First-principles data

1. adsorbed Cl atom on NiAl(100) with Al termination, lowest-energy site at a coverage of 1.5 Cl/nm²: rev-vdW-DF2 Cl height above the topmost atoms of the clean surface 2.33 Å, d_min(Cl–Al) 2.18 Å, Bader charge on Cl -0.84 e